[r²SCAN] Ta at the Σ17 (530)[001] symmetric tilt grain boundary in bcc Mo, one solute atom per 0.87 nm² (remark: not checked against measurements): free-surface segregation energy from a substitutional site in bulk Mo (negative if bound) (solute at its most stable site on either fracture surface) = -0.01 eV